| Crystal | Space group | Theory | Volume [Å³/atom] |
|---|---|---|---|
| Mg4OsN4 | P-43m | PET-OMat-S (machine-learned potential) | 12.7 |